Computed values

crystal; symmetry; system; theory; remark; result
Sr2NbTiO6; P4/mmm; -1% biaxial strain in the (001) plane; GGA-PBEsol; -; "lattice parameter along the a axis 3.923 Å; unit-cell parameter c 7.957 Å; ρ_calc 5.587 g cm⁻³; avg. NN distance r_NN 2.113 Å; minimum first-shell distance around Sr 2.705 Å; longest Sr–neighbour distance in the first coordination sphere 2.885 Å"
TiWC; P3m1; -; GGA-PBE; -; V/N 12.6 Å^3/atom
cubic RuO4; -; +2.4% biaxial strain in the (111) plane, other dimensions held; rev-vdW-DF2; -; "elastic strain energy 0.305 meV per atom; mean biaxial stress (tension positive) 0.557 GPa"
Pt3Au; Cmmm; -; GGA-PBEsol; -; DOS near E_F (about ±0.2 eV) 1.163 states/eV per atom
InGa3Se4; Cm; -1.6% biaxial strain in the (100) plane; HSE06@PBE; -; calculated smallest direct gap 1.819 eV
Cs2HgF4; I4/mmm; -3% biaxial strain in the (001) plane; LDA; -; calculated smallest direct gap 3.409 eV
CsCl-type RuSi; Pm-3m; +1.5% biaxial strain in the (110) plane; r²SCAN; -; lowest zone-center optical phonon frequency (negative if imaginary) 186.3 cm⁻¹
ScInGa2O6; R3; -; GGA-PBE; -; calculated bandgap energy 2.87 eV
Re3B; Cmcm; +1% uniaxial strain along [100]; r²SCAN; -; "DOS near E_F (about ±0.2 eV) 0.541 states/eV per atom; elastic strain energy 1.803 meV per atom; σ (uniaxial, tension positive) 4.265 GPa"
WC-type HfS; P-6m2; -; GGA-PBEsol; without LO-TO splitting; top zone-centre optical mode 324 cm⁻¹
51R-SiC; -; +4.5% biaxial strain in the (0001) plane, other dimensions held; GGA-PBE; -; "avg. NN distance r_NN 1.916 Å; minimum first-shell distance around Si 1.912 Å; longest Si–neighbour distance in the first coordination sphere 1.968 Å"
SrBPF10; P-62m; -; GGA-PBEsol; -; V/N 13.5 Å^3/atom